First-principles data

We ran PBE on a (10-10)-oriented surface of FeSi (iron monosilicide) in P63/mmc (t_film = 7.2 Å) and found that its mean distance to the nearest neighbour is 2.334 Å, its distance between the film's outermost nuclei is 6.265 Å and its shortest distance between two atoms is 2.328 Å.
When a (001)-oriented surface of BaNi2As2 in C2/m (t_film = 11.7 Å) is calculated with PBE, the surface energy is 0.61 J/m2.